Computed values

[WC] hexagonal Ag12 Al1 Ga5 (P-62m) (remark: doubtful: it includes the strain energy of another functional's geometry): energy of mixing from Ag2Al and Ag2Ga in the P-62m structure = -1.737 meV/atom